First-principles data

| Crystal | Symmetry | System | Theory | Remark | Result |
|---|---|---|---|---|---|
| tetragonal LiCuGa$_2$Se$_4$ | I$\bar{4}$2m | on the lattice of LiCuAl2Se4 | PBEsol | without LO-TO splitting | highest zone-center phonon 390 cm-1 |
| cubic Ni$_7$Ge | Fm$\bar{3}$m | - | MS-B86bl | - | density of states within about 0.2 eV of the Fermi level 0.760 states/eV per atom; spin polarisation near the Fermi level -49.40 %; largest spin moment on one atom 0.770 μB |
| cubic Sr$_2$LaFeO$_6$ | Fm$\bar{3}$m | - | PBEsol+U | not the ground state | magnetic moment 0.30 μB/atom |
| rhombohedral GaAlN$_2$ | R3m | - | PBEsol | - | hole mass (harmonic mean over directions) 0.554 m_e; shear modulus (Hill average) 112.3 GPa; Young's modulus (Hill average) 282.6 GPa; elastic constant C11 381.9 GPa; elastic constant C12 119.2 GPa |